Relaxed structures from a DFT study of Rh(EtCp)(cod) adsorbed on Rh(211) precovered with 7.3 CO per nm²

They can include metastable forms and reference structures, such as a clean host or a free molecule. Learned potentials proposed many of the starting structures, and made any amorphous part.

A slab (C28H21O13Rh121), relaxed in rev-vdW-DF2 with the first 60 atoms held:
183
Lattice="13.4753 0 0 -2.6951 13.2031 0 0 0 30" pbc="T T F"
Rh 6.738 0 6
Rh -0.27 1.32 6
Rh 6.199 2.641 6
Rh -0.808 3.961 6
Rh 5.66 5.281 6
Rh -1.347 6.601 6
Rh 5.121 7.922 6
Rh -1.887 9.242 6
Rh 4.582 10.562 6
Rh -2.426 11.883 6
Rh 2.156 0.44 6.778
Rh 8.624 1.76 6.778
Rh 1.617 3.081 6.778
Rh 8.085 4.401 6.778
Rh 1.078 5.721 6.778
Rh 7.546 7.042 6.778
Rh 0.539 8.362 6.778
Rh 7.007 9.682 6.778
Rh 0 11.002 6.778
Rh 6.468 12.323 6.778
Rh 11.05 0.88 7.556
Rh 4.043 2.2 7.556
Rh 10.511 3.521 7.556
Rh 3.504 4.841 7.556
Rh 9.972 6.161 7.556
Rh 2.965 7.482 7.556
Rh 9.433 8.802 7.556
Rh 2.426 10.122 7.556
Rh 8.894 11.443 7.556
Rh 1.887 12.763 7.556
Rh 0 0 8.334
Rh 6.468 1.32 8.334
Rh -0.539 2.641 8.334
Rh 5.929 3.961 8.334
Rh -1.078 5.281 8.334
Rh 5.39 6.601 8.334
Rh -1.617 7.922 8.334
Rh 4.851 9.242 8.334
Rh -2.156 10.562 8.334
Rh 4.312 11.883 8.334
Rh 8.894 0.44 9.112
Rh 1.887 1.76 9.112
Rh 8.355 3.081 9.112
Rh 1.347 4.401 9.112
Rh 7.816 5.721 9.112
Rh 0.808 7.042 9.112
Rh 7.277 8.362 9.112
Rh 0.27 9.682 9.112
Rh 6.738 11.002 9.112
Rh -0.269 12.323 9.112
Rh 4.312 0.88 9.89
Rh 10.78 2.2 9.89
Rh 3.773 3.521 9.89
Rh 10.241 4.841 9.89
Rh 3.234 6.161 9.89
Rh 9.702 7.482 9.89
Rh 2.695 8.802 9.89
Rh 9.163 10.122 9.89
Rh 2.156 11.443 9.89
Rh 8.624 12.763 9.89
Rh 6.72 0.002 10.648
Rh 6.176 2.636 10.648
Rh 5.643 5.274 10.628
Rh 12.111 6.598 10.649
Rh 5.098 7.918 10.621
Rh 4.564 10.568 10.636
Rh 13.196 1.317 10.654
Rh 12.648 3.958 10.656
Rh 11.569 9.238 10.658
Rh 11.037 11.873 10.662
Rh 2.131 0.436 11.417
Rh 8.593 1.757 11.404
Rh 1.597 3.084 11.42
Rh 8.053 4.387 11.41
Rh 1.057 5.719 11.419
Rh 7.546 7.035 11.389
Rh 0.525 8.356 11.41
Rh 6.994 9.685 11.381
Rh -0.036 10.991 11.422
Rh 6.451 12.326 11.402
Rh 11.062 0.879 12.203
Rh 4.028 2.193 12.196
Rh 10.516 3.526 12.204
Rh 3.501 4.853 12.203
Rh 9.98 6.159 12.202
Rh 2.96 7.489 12.216
Rh 9.442 8.798 12.186
Rh 2.428 10.121 12.199
Rh 8.894 11.453 12.199
Rh 1.882 12.773 12.207
Rh 5.401 6.607 12.943
Rh 4.851 9.226 12.932
Rh 12.883 2.664 13.046
Rh 12.385 5.32 12.989
Rh -1.589 7.9 12.988
Rh 6.475 1.341 13.101
Rh 5.943 3.99 13.105
Rh 4.261 11.876 13.059
Rh 10.753 13.168 13.069
Rh 11.325 10.505 13.156
Rh 8.881 0.443 13.738
Rh 8.361 3.075 13.687
Rh 7.787 5.728 13.664
Rh 7.204 8.356 13.691
Rh 0.296 9.653 13.705
Rh 6.682 10.978 13.714
Rh 1.837 1.76 13.819
Rh 1.339 4.45 13.769
Rh 0.829 7.037 13.805
Rh -0.272 12.29 13.759
Rh 3.757 3.541 14.533
Rh 3.293 6.218 14.514
Rh 2.761 8.821 14.532
Rh 2.087 11.404 14.528
Rh 10.726 2.168 14.568
Rh 10.153 4.817 14.598
Rh 9.604 7.445 14.569
Rh 9.062 10.117 14.561
Rh 8.578 12.776 14.596
Rh 4.295 0.873 14.688
C 0.42 2.958 14.826
C 5.34 12.053 14.802
C 1.032 0.145 14.863
C 6.235 1.341 15.086
C 5.558 4.22 15.068
C 11.004 10.338 15.119
H 5.636 6.82 15.581
C 8.177 8.534 15.601
H 5.147 9.359 15.606
H -0.325 8.823 15.681
H 12.323 5.45 15.845
C 4.643 7.177 15.869
O 0.767 0.036 16.015
C 3.559 2.18 16.037
O 0.066 2.91 15.964
C 9.946 3.364 15.993
C 9.444 6.053 16.017
C 4.396 8.642 15.951
O 5.107 12.015 15.974
C 1.438 12.554 16.027
C 11.3 0.934 16.083
O 6.84 1.556 16.07
O 6.135 4.515 16.056
H 11.33 7.503 16.133
C 8.484 11.39 16.054
O -1.95 10.417 16.169
Rh 1.69 7.287 16.52
C -0.231 8.247 16.617
O 7.585 8.43 16.625
H 0.925 4.708 16.793
C -0.976 5.837 16.87
C -1.375 7.318 16.913
C 3.924 6.572 16.974
O 9.538 3.23 17.082
O 9.113 6.029 17.141
O 1.134 12.367 17.148
O 11.504 1.001 17.229
O 3.216 2.294 17.152
C 0.471 5.608 17.205
C 3.692 8.891 17.182
H 3.506 11.021 17.189
O 8.219 11.303 17.189
H 4.077 5.549 17.312
H 1.032 9.804 17.335
H 11.866 5.225 17.54
C 0.585 8.839 17.593
C 3.401 7.632 17.797
H 11.618 7.595 17.864
C 3.625 10.194 17.898
H 5.806 10.381 18.046
C 1.087 6.164 18.336
H 2.767 10.22 18.586
H 1.983 5.647 18.691
C 4.926 10.399 18.701
H 3.167 7.537 18.856
C 0.487 8.533 19.064
H 4.896 11.376 19.204
H -0.689 6.722 19.405
C 0.368 7.025 19.361
H -0.372 9.089 19.486
H 5.049 9.616 19.465
H 1.375 8.94 19.571
H 0.784 6.817 20.357

A slab (C28H21O13Rh121), relaxed in rev-vdW-DF2 with the first 60 atoms held:
183
Lattice="13.4753 0 0 -2.6951 13.2031 0 0 0 30" pbc="T T F"
Rh 6.738 0 6
Rh -0.27 1.32 6
Rh 6.199 2.641 6
Rh -0.808 3.961 6
Rh 5.66 5.281 6
Rh -1.347 6.601 6
Rh 5.121 7.922 6
Rh -1.887 9.242 6
Rh 4.582 10.562 6
Rh -2.426 11.883 6
Rh 2.156 0.44 6.778
Rh 8.624 1.76 6.778
Rh 1.617 3.081 6.778
Rh 8.085 4.401 6.778
Rh 1.078 5.721 6.778
Rh 7.546 7.042 6.778
Rh 0.539 8.362 6.778
Rh 7.007 9.682 6.778
Rh 0 11.002 6.778
Rh 6.468 12.323 6.778
Rh 11.05 0.88 7.556
Rh 4.043 2.2 7.556
Rh 10.511 3.521 7.556
Rh 3.504 4.841 7.556
Rh 9.972 6.161 7.556
Rh 2.965 7.482 7.556
Rh 9.433 8.802 7.556
Rh 2.426 10.122 7.556
Rh 8.894 11.443 7.556
Rh 1.887 12.763 7.556
Rh 0 0 8.334
Rh 6.468 1.32 8.334
Rh -0.539 2.641 8.334
Rh 5.929 3.961 8.334
Rh -1.078 5.281 8.334
Rh 5.39 6.601 8.334
Rh -1.617 7.922 8.334
Rh 4.851 9.242 8.334
Rh -2.156 10.562 8.334
Rh 4.312 11.883 8.334
Rh 8.894 0.44 9.112
Rh 1.887 1.76 9.112
Rh 8.355 3.081 9.112
Rh 1.347 4.401 9.112
Rh 7.816 5.721 9.112
Rh 0.808 7.042 9.112
Rh 7.277 8.362 9.112
Rh 0.27 9.682 9.112
Rh 6.738 11.002 9.112
Rh -0.269 12.323 9.112
Rh 4.312 0.88 9.89
Rh 10.78 2.2 9.89
Rh 3.773 3.521 9.89
Rh 10.241 4.841 9.89
Rh 3.234 6.161 9.89
Rh 9.702 7.482 9.89
Rh 2.695 8.802 9.89
Rh 9.163 10.122 9.89
Rh 2.156 11.443 9.89
Rh 8.624 12.763 9.89
Rh 6.732 0.004 10.648
Rh 6.192 2.637 10.642
Rh 12.661 3.962 10.648
Rh 12.126 6.599 10.648
Rh 5.098 7.917 10.633
Rh 11.576 9.24 10.65
Rh 4.568 10.573 10.638
Rh 11.044 11.88 10.638
Rh 13.198 1.323 10.655
Rh 5.641 5.276 10.655
Rh 2.124 0.426 11.41
Rh 8.593 1.757 11.422
Rh 1.598 3.082 11.43
Rh 8.072 4.396 11.416
Rh 1.071 5.711 11.438
Rh 7.531 7.031 11.401
Rh 0.532 8.357 11.435
Rh 7.002 9.688 11.382
Rh -0.01 10.997 11.446
Rh 6.45 12.33 11.414
Rh 11.037 0.883 12.212
Rh 4.035 2.197 12.174
Rh 10.502 3.511 12.198
Rh 3.49 4.853 12.238
Rh 9.984 6.158 12.182
Rh 2.963 7.475 12.245
Rh 9.453 8.796 12.176
Rh 2.437 10.117 12.208
Rh 8.895 11.459 12.178
Rh 1.874 12.765 12.197
Rh 4.885 9.233 12.927
Rh 6.411 1.313 12.96
Rh -1.078 5.315 12.995
Rh 5.368 6.617 12.972
Rh -1.617 7.919 12.999
Rh 11.312 10.537 12.977
Rh 10.761 13.182 12.972
Rh 12.884 2.632 13.086
Rh 5.883 3.966 13.058
Rh 4.275 11.868 13.091
Rh 1.868 1.72 13.718
Rh 7.775 5.715 13.741
Rh 7.243 8.378 13.698
Rh 6.721 11.008 13.715
Rh 0.771 7.067 13.775
Rh 0.284 9.657 13.753
Rh 8.832 0.455 13.856
Rh 8.268 3.049 13.865
Rh 1.296 4.403 13.872
Rh -0.365 12.296 13.867
Rh 3.752 3.455 14.505
Rh 10.254 4.82 14.524
Rh 9.619 7.459 14.535
Rh 2.825 8.878 14.511
Rh 9.139 10.151 14.488
Rh 2.095 11.456 14.496
Rh 4.337 0.884 14.598
Rh 10.768 2.205 14.591
Rh 8.684 12.757 14.599
C 0.426 2.693 14.845
Rh 3.162 6.212 14.764
C 6.834 4.256 14.86
C 5.345 12.037 14.865
C 8.162 1.691 15.34
H 5.768 6.904 15.447
C 8.333 8.661 15.618
C -0.956 12.439 15.607
C 2.443 4.526 15.694
H 5.201 9.445 15.662
H 11.679 6.793 15.815
C 4.791 7.246 15.803
C 9.256 5.971 15.857
C 4.462 8.686 15.922
H -0.232 9.89 15.922
O 0.195 2.481 15.99
C 10.926 3.692 16.02
O 6.472 4.332 15.992
C 9.269 11.419 16.027
O 5.115 11.856 16.02
C 2.098 12.758 16.019
C 11.111 0.854 16.1
C 4.312 2.286 16.061
Rh 1.453 7.768 16.411
H 11.161 8.946 16.419
O 7.821 1.608 16.458
H 0.016 5.446 16.463
O 7.764 8.598 16.659
O -1.269 12.535 16.714
O 2.104 4.3 16.812
C 4.039 6.539 16.788
C -0.225 9.176 16.769
O 8.816 5.849 16.94
C 11.985 6.997 16.856
C -0.141 6.37 17.025
O 11.23 3.795 17.143
C -1.54 8.512 17.075
C 3.701 8.831 17.146
O 4.483 2.399 17.21
H 4.301 5.552 17.166
O 9.516 11.366 17.17
O 2.186 12.662 17.189
O 11.03 0.866 17.265
H 11.26 6.474 17.504
H 3.674 10.953 17.5
C 3.314 7.528 17.595
H 1.436 10.241 17.562
C 0.77 9.392 17.733
H 6.018 10.127 17.885
C 3.829 10.018 18.044
C 0.667 6.585 18.147
H 11.637 8.766 18.105
H 1.42 5.823 18.352
H 3.064 7.333 18.638
C 5.245 10.03 18.658
H 3.098 9.974 18.859
C 0.647 8.931 19.164
H 5.444 9.109 19.227
C 0.232 7.454 19.312
H 5.334 10.888 19.338
H -0.86 7.369 19.426
H 1.611 9.086 19.669
H -0.067 9.595 19.689
H 0.664 7.051 20.239

A slab (C28H21O13Rh121), relaxed in rev-vdW-DF2 with the first 60 atoms held:
183
Lattice="13.4753 0 0 -2.6951 13.2031 0 0 0 30" pbc="T T F"
Rh 6.738 0 6
Rh -0.27 1.32 6
Rh 6.199 2.641 6
Rh -0.808 3.961 6
Rh 5.66 5.281 6
Rh -1.347 6.601 6
Rh 5.121 7.922 6
Rh -1.887 9.242 6
Rh 4.582 10.562 6
Rh -2.426 11.883 6
Rh 2.156 0.44 6.778
Rh 8.624 1.76 6.778
Rh 1.617 3.081 6.778
Rh 8.085 4.401 6.778
Rh 1.078 5.721 6.778
Rh 7.546 7.042 6.778
Rh 0.539 8.362 6.778
Rh 7.007 9.682 6.778
Rh 0 11.002 6.778
Rh 6.468 12.323 6.778
Rh 11.05 0.88 7.556
Rh 4.043 2.2 7.556
Rh 10.511 3.521 7.556
Rh 3.504 4.841 7.556
Rh 9.972 6.161 7.556
Rh 2.965 7.482 7.556
Rh 9.433 8.802 7.556
Rh 2.426 10.122 7.556
Rh 8.894 11.443 7.556
Rh 1.887 12.763 7.556
Rh 0 0 8.334
Rh 6.468 1.32 8.334
Rh -0.539 2.641 8.334
Rh 5.929 3.961 8.334
Rh -1.078 5.281 8.334
Rh 5.39 6.601 8.334
Rh -1.617 7.922 8.334
Rh 4.851 9.242 8.334
Rh -2.156 10.562 8.334
Rh 4.312 11.883 8.334
Rh 8.894 0.44 9.112
Rh 1.887 1.76 9.112
Rh 8.355 3.081 9.112
Rh 1.347 4.401 9.112
Rh 7.816 5.721 9.112
Rh 0.808 7.042 9.112
Rh 7.277 8.362 9.112
Rh 0.27 9.682 9.112
Rh 6.738 11.002 9.112
Rh -0.269 12.323 9.112
Rh 4.312 0.88 9.89
Rh 10.78 2.2 9.89
Rh 3.773 3.521 9.89
Rh 10.241 4.841 9.89
Rh 3.234 6.161 9.89
Rh 9.702 7.482 9.89
Rh 2.695 8.802 9.89
Rh 9.163 10.122 9.89
Rh 2.156 11.443 9.89
Rh 8.624 12.763 9.89
Rh 6.185 2.638 10.65
Rh 5.644 5.275 10.63
Rh 12.111 6.596 10.648
Rh 5.099 7.919 10.621
Rh 4.564 10.568 10.639
Rh 6.728 0.003 10.65
Rh 13.2 1.318 10.653
Rh 12.655 3.959 10.65
Rh 11.568 9.237 10.657
Rh 11.037 11.873 10.661
Rh 2.129 0.434 11.414
Rh 8.604 1.76 11.409
Rh 1.595 3.083 11.42
Rh 8.052 4.388 11.408
Rh 1.059 5.718 11.421
Rh 7.546 7.033 11.39
Rh 0.526 8.354 11.411
Rh 6.996 9.688 11.385
Rh -0.038 10.988 11.423
Rh 6.448 12.326 11.408
Rh 11.049 0.883 12.206
Rh 4.031 2.188 12.198
Rh 10.523 3.519 12.202
Rh 3.5 4.848 12.198
Rh 9.981 6.156 12.198
Rh 2.962 7.487 12.217
Rh 9.44 8.796 12.184
Rh 2.427 10.116 12.197
Rh 8.892 11.457 12.194
Rh 1.886 12.777 12.203
Rh 5.4 6.61 12.944
Rh 4.851 9.223 12.936
Rh 12.386 5.317 12.986
Rh -1.59 7.899 12.986
Rh 6.42 1.333 13.065
Rh 12.89 2.661 13.058
Rh 5.929 3.999 13.1
Rh 4.247 11.861 13.058
Rh 10.745 13.165 13.072
Rh -2.144 10.507 13.158
Rh 8.336 3.086 13.743
Rh 7.791 5.722 13.666
Rh 7.203 8.356 13.693
Rh 0.3 9.646 13.711
Rh 6.674 10.986 13.717
Rh 8.834 0.433 13.818
Rh 1.835 1.754 13.817
Rh 1.344 4.446 13.769
Rh 0.83 7.036 13.809
Rh -0.269 12.289 13.762
Rh 3.769 3.522 14.528
Rh 3.286 6.209 14.51
Rh 2.766 8.812 14.537
Rh 2.085 11.417 14.514
Rh 4.27 0.852 14.637
Rh 10.758 2.18 14.57
Rh 10.175 4.817 14.586
Rh 9.606 7.45 14.564
Rh 9.06 10.118 14.553
Rh 8.57 12.773 14.584
C 0.442 2.955 14.839
C 5.303 12 14.831
C 1.032 0.141 14.865
C 7.444 1.612 14.865
C 5.573 4.182 15.069
C 11.001 10.341 15.119
H 5.631 6.792 15.576
C 8.172 8.537 15.594
H 5.137 9.328 15.636
H -0.295 8.865 15.685
H 12.304 5.486 15.848
C 4.637 7.143 15.871
O 0.787 0.029 16.021
O 7.116 1.607 16.007
C 3.713 2.149 16.037
O 0.101 2.909 15.98
C 9.402 6.042 15.989
C 4.389 8.607 15.978
C 8.47 11.389 16.044
O 5.041 11.891 15.989
C 1.66 12.639 16.047
C 11.334 0.925 16.07
C 10.185 3.426 16.051
O 6.141 4.472 16.063
H 11.34 7.549 16.112
O -1.961 10.419 16.173
Rh 1.694 7.291 16.532
C -0.214 8.278 16.617
O 7.587 8.436 16.623
H 0.893 4.724 16.797
C -0.992 5.878 16.87
C -1.374 7.363 16.901
C 3.921 6.519 16.968
O 9.03 6.002 17.1
O 11.563 0.972 17.212
O 3.436 2.287 17.168
O 9.929 3.339 17.189
C 0.449 5.629 17.209
C 3.711 8.833 17.229
O 8.2 11.303 17.178
O 1.482 12.467 17.197
H 4.068 5.487 17.285
H 3.518 10.962 17.315
H 1.069 9.815 17.353
H 11.841 5.281 17.543
C 0.604 8.856 17.602
C 3.417 7.565 17.819
H 11.612 7.65 17.845
C 3.669 10.113 17.986
H 5.854 10.308 18.049
C 1.065 6.172 18.346
H 1.949 5.639 18.707
H 2.843 10.108 18.712
C 5.003 10.295 18.742
H 3.189 7.449 18.877
C 0.489 8.546 19.072
H 4.988 11.251 19.282
H -0.713 6.749 19.398
C 0.348 7.039 19.365
H -0.366 9.113 19.488
H 5.163 9.484 19.469
H 1.378 8.939 19.588
H 0.752 6.826 20.365

A slab (C28H21O13Rh121), relaxed in rev-vdW-DF2 with the first 60 atoms held:
183
Lattice="13.4753 0 0 -2.6951 13.2031 0 0 0 30" pbc="T T F"
Rh 6.738 0 6
Rh -0.27 1.32 6
Rh 6.199 2.641 6
Rh -0.808 3.961 6
Rh 5.66 5.281 6
Rh -1.347 6.601 6
Rh 5.121 7.922 6
Rh -1.887 9.242 6
Rh 4.582 10.562 6
Rh -2.426 11.883 6
Rh 2.156 0.44 6.778
Rh 8.624 1.76 6.778
Rh 1.617 3.081 6.778
Rh 8.085 4.401 6.778
Rh 1.078 5.721 6.778
Rh 7.546 7.042 6.778
Rh 0.539 8.362 6.778
Rh 7.007 9.682 6.778
Rh 0 11.002 6.778
Rh 6.468 12.323 6.778
Rh 11.05 0.88 7.556
Rh 4.043 2.2 7.556
Rh 10.511 3.521 7.556
Rh 3.504 4.841 7.556
Rh 9.972 6.161 7.556
Rh 2.965 7.482 7.556
Rh 9.433 8.802 7.556
Rh 2.426 10.122 7.556
Rh 8.894 11.443 7.556
Rh 1.887 12.763 7.556
Rh 0 0 8.334
Rh 6.468 1.32 8.334
Rh -0.539 2.641 8.334
Rh 5.929 3.961 8.334
Rh -1.078 5.281 8.334
Rh 5.39 6.601 8.334
Rh -1.617 7.922 8.334
Rh 4.851 9.242 8.334
Rh -2.156 10.562 8.334
Rh 4.312 11.883 8.334
Rh 8.894 0.44 9.112
Rh 1.887 1.76 9.112
Rh 8.355 3.081 9.112
Rh 1.347 4.401 9.112
Rh 7.816 5.721 9.112
Rh 0.808 7.042 9.112
Rh 7.277 8.362 9.112
Rh 0.27 9.682 9.112
Rh 6.738 11.002 9.112
Rh -0.269 12.323 9.112
Rh 4.312 0.88 9.89
Rh 10.78 2.2 9.89
Rh 3.773 3.521 9.89
Rh 10.241 4.841 9.89
Rh 3.234 6.161 9.89
Rh 9.702 7.482 9.89
Rh 2.695 8.802 9.89
Rh 9.163 10.122 9.89
Rh 2.156 11.443 9.89
Rh 8.624 12.763 9.89
Rh 12.656 3.961 10.647
Rh 5.643 5.275 10.635
Rh 12.113 6.593 10.645
Rh 5.092 7.917 10.63
Rh 4.566 10.567 10.643
Rh 6.733 0.004 10.651
Rh 13.203 1.321 10.655
Rh 6.184 2.64 10.653
Rh 11.575 9.238 10.65
Rh 11.046 11.881 10.656
Rh 2.132 0.432 11.415
Rh 8.605 1.76 11.409
Rh 1.599 3.083 11.424
Rh 8.05 4.388 11.419
Rh 1.062 5.716 11.426
Rh 7.541 7.035 11.388
Rh 0.519 8.361 11.396
Rh 6.981 9.682 11.383
Rh -0.019 10.993 11.415
Rh 6.449 12.324 11.41
Rh 11.043 0.879 12.207
Rh 4.035 2.187 12.194
Rh 10.515 3.518 12.192
Rh 3.494 4.857 12.212
Rh 9.982 6.155 12.187
Rh 2.954 7.484 12.217
Rh 9.435 8.811 12.175
Rh 2.43 10.119 12.21
Rh 8.904 11.451 12.202
Rh 1.888 12.761 12.212
Rh 12.883 2.661 13.043
Rh 12.38 5.308 12.992
Rh 5.415 6.624 12.951
Rh -1.605 7.884 12.976
Rh 4.836 9.221 12.96
Rh 6.418 1.329 13.061
Rh 5.932 4.01 13.123
Rh 11.28 10.512 13.075
Rh 4.269 11.856 13.079
Rh 10.726 13.172 13.061
Rh 7.24 8.382 13.649
Rh 8.336 3.079 13.748
Rh 7.796 5.755 13.724
Rh 6.71 10.965 13.727
Rh 8.846 0.434 13.814
Rh 1.833 1.737 13.803
Rh 1.331 4.451 13.801
Rh 0.794 7.025 13.761
Rh 0.289 9.617 13.751
Rh -0.307 12.277 13.821
Rh 3.739 3.515 14.514
Rh 10.186 4.82 14.546
Rh 3.312 6.198 14.532
Rh 9.668 7.529 14.5
Rh 2.117 11.418 14.527
Rh 4.254 0.862 14.627
Rh 10.756 2.183 14.588
Rh 2.7 8.793 14.592
Rh 9.085 10.089 14.585
Rh 8.576 12.761 14.583
C 0.435 2.912 14.817
C 5.354 12.007 14.845
C 0.972 0.153 14.88
C 7.429 1.606 14.857
C -1.121 10.594 14.85
C 5.544 4.141 15.093
C 8.904 6.022 15.64
H 5.742 6.778 15.637
H 5.248 9.351 15.571
C 4.741 7.168 15.836
H -0.989 7.917 15.824
C 4.476 8.624 15.836
O 0.079 2.784 15.947
O 0.668 0.07 16.021
O 7.104 1.585 16
C 3.669 2.151 16.025
C 10.11 3.47 16.027
O -1.409 10.495 16
C 8.42 11.327 16.018
O 5.135 11.914 16.013
C 1.444 12.625 15.996
C 11.235 0.907 16.095
O 6.056 4.373 16.126
C 9.64 8.793 16.058
H 12.385 4.73 16.293
Rh 1.437 6.905 16.422
O 8.353 5.98 16.688
C 3.871 6.569 16.817
C -0.643 7.547 16.796
C 3.461 8.901 16.806
H 3.346 11.036 16.828
H 10.996 6.475 16.939
H 1.167 4.282 17.068
H 0.491 9.336 17.086
O 8.028 11.247 17.119
O 1.104 12.437 17.106
O 11.39 0.94 17.25
O 3.375 2.283 17.153
O 9.792 3.412 17.153
O 9.798 8.788 17.217
C -0.866 5.109 17.301
H 4.063 5.597 17.27
C 11.97 6.488 17.44
C 0.619 5.135 17.471
C 3.116 7.634 17.454
C 0.233 8.366 17.522
C 3.254 10.195 17.525
H 2.242 10.242 17.948
H 12.17 4.37 17.998
H 5.318 10.375 18.23
C 1.298 5.905 18.422
H 11.762 6.755 18.486
H 2.937 7.644 18.529
C 4.299 10.371 18.642
H 2.309 5.559 18.652
C 0.412 8.241 19.013
H 4.137 11.331 19.152
H 1.247 8.883 19.329
H 4.229 9.566 19.39
C 0.666 6.79 19.484
H -0.483 8.662 19.508
H -0.267 6.322 19.828
H 1.332 6.809 20.359

A slab (C28H21O13Rh121), relaxed in rev-vdW-DF2 with the first 60 atoms held:
183
Lattice="13.4753 0 0 -2.6951 13.2031 0 0 0 30" pbc="T T F"
Rh 6.738 0 6
Rh -0.27 1.32 6
Rh 6.199 2.641 6
Rh -0.808 3.961 6
Rh 5.66 5.281 6
Rh -1.347 6.601 6
Rh 5.121 7.922 6
Rh -1.887 9.242 6
Rh 4.582 10.562 6
Rh -2.426 11.883 6
Rh 2.156 0.44 6.778
Rh 8.624 1.76 6.778
Rh 1.617 3.081 6.778
Rh 8.085 4.401 6.778
Rh 1.078 5.721 6.778
Rh 7.546 7.042 6.778
Rh 0.539 8.362 6.778
Rh 7.007 9.682 6.778
Rh 0 11.002 6.778
Rh 6.468 12.323 6.778
Rh 11.05 0.88 7.556
Rh 4.043 2.2 7.556
Rh 10.511 3.521 7.556
Rh 3.504 4.841 7.556
Rh 9.972 6.161 7.556
Rh 2.965 7.482 7.556
Rh 9.433 8.802 7.556
Rh 2.426 10.122 7.556
Rh 8.894 11.443 7.556
Rh 1.887 12.763 7.556
Rh 0 0 8.334
Rh 6.468 1.32 8.334
Rh -0.539 2.641 8.334
Rh 5.929 3.961 8.334
Rh -1.078 5.281 8.334
Rh 5.39 6.601 8.334
Rh -1.617 7.922 8.334
Rh 4.851 9.242 8.334
Rh -2.156 10.562 8.334
Rh 4.312 11.883 8.334
Rh 8.894 0.44 9.112
Rh 1.887 1.76 9.112
Rh 8.355 3.081 9.112
Rh 1.347 4.401 9.112
Rh 7.816 5.721 9.112
Rh 0.808 7.042 9.112
Rh 7.277 8.362 9.112
Rh 0.27 9.682 9.112
Rh 6.738 11.002 9.112
Rh -0.269 12.323 9.112
Rh 4.312 0.88 9.89
Rh 10.78 2.2 9.89
Rh 3.773 3.521 9.89
Rh 10.241 4.841 9.89
Rh 3.234 6.161 9.89
Rh 9.702 7.482 9.89
Rh 2.695 8.802 9.89
Rh 9.163 10.122 9.89
Rh 2.156 11.443 9.89
Rh 8.624 12.763 9.89
Rh 6.183 2.636 10.648
Rh 12.654 3.958 10.634
Rh 5.636 5.277 10.638
Rh 5.107 7.92 10.637
Rh 4.567 10.561 10.636
Rh 4.026 13.201 10.649
Rh 13.193 1.314 10.651
Rh 12.107 6.601 10.654
Rh 11.57 9.237 10.658
Rh 11.03 11.88 10.659
Rh 2.136 0.432 11.422
Rh 8.603 1.756 11.421
Rh 1.591 3.073 11.406
Rh 8.058 4.394 11.406
Rh 1.055 5.719 11.403
Rh 7.527 7.034 11.408
Rh 0.516 8.358 11.422
Rh 6.988 9.682 11.414
Rh -0.032 10.996 11.408
Rh 6.446 12.318 11.405
Rh 11.053 0.88 12.201
Rh 4.042 2.192 12.21
Rh 10.514 3.52 12.177
Rh 3.502 4.837 12.18
Rh 9.977 6.168 12.207
Rh 2.97 7.489 12.201
Rh 9.434 8.799 12.204
Rh 2.42 10.125 12.18
Rh 8.899 11.45 12.209
Rh 1.889 12.773 12.207
Rh -0.537 2.663 12.985
Rh 5.92 3.978 12.976
Rh -1.072 5.261 12.976
Rh 5.388 6.614 12.985
Rh 4.86 9.237 12.995
Rh 11.303 10.557 12.978
Rh 4.302 11.86 12.973
Rh 6.432 1.317 13.104
Rh 11.82 7.912 13.118
Rh 10.733 13.195 13.097
Rh 1.346 4.4 13.698
Rh 7.76 5.711 13.697
Rh 7.231 8.341 13.691
Rh 6.675 10.997 13.705
Rh 8.853 0.408 13.755
Rh 1.845 1.788 13.764
Rh 8.332 3.108 13.757
Rh 0.802 7.001 13.757
Rh 0.252 9.696 13.765
Rh -0.303 12.291 13.773
Rh 10.827 2.218 14.537
Rh 10.237 4.846 14.523
Rh 3.262 6.157 14.543
Rh 2.753 8.833 14.55
Rh 2.168 11.432 14.543
Rh 4.265 0.888 14.591
Rh 3.815 3.542 14.566
Rh 9.605 7.475 14.605
Rh 9.095 10.087 14.556
Rh 8.523 12.766 14.585
C 1.008 0.222 14.852
C 7.512 1.541 14.86
C -0.547 8.097 14.861
C 11.471 3.744 15.66
C 4.488 5.071 15.725
C 3.277 10.312 15.829
C 8.2 11.285 15.927
O 0.76 0.18 16.019
O 7.279 1.486 16.025
C 2.854 7.474 16.018
O -0.761 8.023 16.032
C 9.75 8.915 16.049
C 1.541 12.644 16.022
C 11.169 0.933 16.067
C 4.266 2.256 16.068
C 9.773 6.071 16.057
O 12.239 3.925 16.534
O 5.234 5.247 16.613
H 1.45 4.894 16.811
O 3.912 10.466 16.8
O 7.715 11.164 16.989
O 1.233 12.534 17.149
O 11.26 0.996 17.233
O 4.421 2.307 17.227
O 9.63 5.975 17.217
O 2.679 7.441 17.183
O 10.056 9.002 17.174
H 0.474 2.458 17.438
C 1.752 4.287 17.663
H -0.686 5.837 17.766
C 1.223 3.005 18.004
H 0.031 0.441 18.669
C 2.709 4.655 18.659
H 3.289 5.574 18.675
H 0.416 7.698 18.754
H 11.641 4.103 18.926
C -0.727 5.918 18.855
C 1.882 2.537 19.191
H 2.446 0.523 19.334
H -1.243 7.954 19.28
C -0.373 7.279 19.396
C 12.053 4.912 19.539
C 2.749 3.596 19.624
Rh 0.728 4.456 19.641
C 0.317 0.603 19.716
C 1.722 1.199 19.829
H 13.043 1.266 20.173
H -2.423 12.834 20.225
H 3.398 3.557 20.497
H 2.039 1.263 20.883
C 11.449 5.077 20.921
C 0.118 7.251 20.857
H 10.516 4.497 20.967
H 0.752 8.132 21.034
H 11.164 6.127 21.077
C 0.92 6.001 21.182
H 1.998 6.151 21.302
H -0.727 7.333 21.557
C 0.382 4.827 21.744
C 12.394 4.592 22.042
H 12.252 3.509 22.186
H 1.074 4.176 22.29
H 12.122 5.066 23.005
